Calculated properties

We ran r2SCAN on diffusion of Zn through the fcc Al lattice (remark: this method missed its lab check) and found that its vacancy-mediated migration barrier of substitutional Zn on Al sites, as an Zn–vacancy pair is 0.71 eV.